{"formula": "thermal ALD of NiSi on Ni/Si-terminated NiSi(010) (axes b < a < c) from Ni(iPr-amd)2, then SiH4", "case": "doses: 10 Pa for 2 s then 100 Pa for 10 s, with 5 s purges, iPr-amd: N,N'-diisopropylacetamidinate", "xc": "a mean-field microkinetic model on rev-vdW-DF2 (worse than guessing on published processes)", "remark": "this model missed its lab check; growth from the precursor alone may be false; the precursor already loosens a ligand as it lands; the model has no sink for the precursor's carbon, so any that stays limits growth; saturation is unsure, as dense layers rebuild the surface; no growth of NiSi, with solid Si3N4 favoured; that may be false, as this functional puts deposition too far uphill", "net Ni GPC at 300 °C [atoms/nm²]": 0.00, "net Si GPC at 300 °C [atoms/nm²]": 0.00, "net Ni GPC at 400 °C [atoms/nm²]": 0.00, "net Si GPC at 400 °C [atoms/nm²]": 0.00}
{"formula": "thermal ALD of Ni2Si on Ni-terminated δ-Ni2Si(100) (b < a < c setting) using a Ni(CH2CHCH2)2/SiHCl3/H2 pulse sequence", "case": "doses: 10 Pa for 2 s then 100 Pa for 10 s then 100 Pa for 10 s, with 5 s purges", "xc": "a mean-field microkinetic model on r2SCAN+rVV10//rev-vdW-DF2 (worse than guessing on published processes)", "remark": "this model missed its lab check; growth from the precursor alone may be false; the precursor already loosens a ligand as it lands; the model has no sink for the precursor's carbon, so any that stays limits growth; self-limited growth; the amount may depend on the film's assumed reach", "net Ni GPC at 200 °C [atoms/nm²]": 13, "net Si GPC at 200 °C [atoms/nm²]": 6.6}
{"formula": "thermal ALD of Ni on Ni(111) from Ni(Me-amd)2, then H2O", "case": "doses: 10 Pa for 2 s then 100 Pa for 10 s, with 5 s purges, Me-amd: N,N'-dimethylacetamidinate", "xc": "a mean-field microkinetic model on r2SCAN+rVV10//rev-vdW-DF2 (worse than guessing on published processes)", "remark": "this model missed its lab check; the model has no sink for the precursor's carbon, so any that stays limits growth; self-limited growth, with solid C favoured", "net Ni GPC at 300 °C [atoms/nm²]": 0.54}
{"formula": "thermal ALD of NiSi2 on Si-terminated NiSi2(111) from NiCl2, then SiH2I2", "case": "doses: 10 Pa for 2 s then 100 Pa for 10 s, with 5 s purges", "xc": "a mean-field microkinetic model on RPBE//rev-vdW-DF2 (worse than guessing on published processes)", "remark": "this model missed its lab check; growth may be false or begin too cold, as the functionals may put it too far downhill; growth from the precursor alone may be false; some by-products' volatility is assumed; saturation is unsure, as dense layers rebuild the surface; no growth of NiSi2", "net Ni GPC at 200 °C [atoms/nm²]": 0.00, "net Si GPC at 200 °C [atoms/nm²]": 0.00}